First-principles data

At the r2SCAN-D4//ωB97X-D3(BJ) level, the protonolysis reaction SiHCl2NH2(g) + NH3(g) → SiCl2(NH2)2(g) + H2(g) (remark: the same calculation in ωB97M-V missed its lab check on activation energies) shows an activation enthalpy at 298 K (from separated reactants, singlet path) of 109.8 kJ/mol.
According to CCSD(T)//ωB97X-D3(BJ), the vapor-phase ligand metathesis of Sn(CH3)4 with GeH4 giving SnH(CH3)3 and GeH3CH3 (remark: not checked against measurements; its basis overbinds saddles with such heavy atoms, so the barrier is probably too low) has an activation enthalpy at 298 K (from separated reactants, singlet path) of 281.2 kJ/mol.
At the PBE0-D3(BJ)//ωB97X-D3(BJ) level, the gas-phase oxidative addition Ru(CH3)Cp(CO) + CH3CH2I → Ru(C2H5)(CH3)CpI(CO) (remark: the same calculation in ωB97M-V missed its lab check on activation energies; backside and radical paths weren't searched) shows an activation enthalpy at 298 K (from separated reactants, singlet path) of 28.3 kJ/mol.
According to PBE0-D3(BJ)//ωB97X-D3(BJ), the gas-phase protolysis Pt(CH3)(cod)F + HF → Pt(cod)F2 + CH4 (cod: 1,5-cyclooctadiene) (remark: the same calculation in ωB97M-V missed its lab check on activation energies) has an activation enthalpy at 298 K (from separated reactants, singlet path) of 113.7 kJ/mol.